First-principles data

MgCd4S3Se2 (P1), neutral Se-on-S antisite (next to 1 Cd and 3 Mg), 30-atom cell, from the pure elements / PET-OMat-S (machine-learned potential) / E_form 0.17 eV
Ti4MnSe8(001) surface (F-43m), 15.5-Å-thick slab / HSE06 hybrid DFT / highest spin moment of any atom 4.400 μB
Mg3SnSTeSe2 (Cm) / MN15 / median of the energy distribution of optical transitions 6.227 eV
YHfNi(101) surface (P4/nmm), 14.6-Å-thick slab / HSE12 / calculated electronic band gap 0.00 eV
Ta2WMoS8 (Imm2) / rVV10 / average DOS within approximately ±0.4 eV of the Fermi level 0.361 states/eV per atom
BaBiBO4(001) surface (C2/m), 12.8-Å-thick slab / DFT (PBEsol) / valence band maximum below the vacuum level 5.53 eV
AuCu6Sn5 (Pm), neutral Sn-on-Cu antisite (next to 1 Au, 2 Cu and 5 Sn), 24-atom cell / r2SCAN meta-GGA / average DOS within approximately ±0.4 eV of the Fermi level 0.322 states/eV per atom
Ta6RhNi (Pm-3) / AM05 / calculated electronic band gap 0.00 eV
Mg2Ag5Cu (Pbam), V_Mg×, 32-atom cell, μi = μi(pure element) / HSE06 hybrid DFT (remark: doubtful: it includes the strain energy of another functional's geometry) / E_form 1.31 eV
Mg3Pt2PdGa3 (P-62m), (10-10) surface, 12.0 Å film / r2SCAN+D3(BJ)-ATM (remark: doubtful: it includes the strain energy of another functional's geometry) / surface energy σ 1.48 J m⁻²
CaNi2Cu4 (I4/mmm) / MACE-MPA-0 (machine-learned potential) / G_VRH 43.32 GPa / modulus of elasticity (Hill average) 114.1 GPa / C11 142.6 GPa / C12 98.95 GPa / C13 62.28 GPa / C33 202.9 GPa
hexagonal Gd2O2S(10-11) surface (P-3m1), 11.8-Å-thick slab / DFT (PBEsol) / magnetic moment per atom 2.80 Bohr magnetons per atom
RhPSe(001) surface (P213), 11.6-Å-thick slab / HSE06 hybrid DFT / calculated electronic band gap 0.69 eV
BaGa2Al4, (110) film, about 9 Å thick (on the ordered crystal's own axes), with In for the outermost Ga / HSE06 hybrid DFT / work function Φ 3.86 eV
Y2SnC (R-3m), (11-20) surface, 5.4 Å film / PET-OMat-S (machine-learned potential) / surface energy σ 1.12 J m⁻²
La4SbSe3 (Pmmm), Cl_Se (site 2 of 2), 1 of 12 replaced / r2SCAN meta-GGA / average DOS within approximately ±0.4 eV of the Fermi level 0.587 states/eV per atom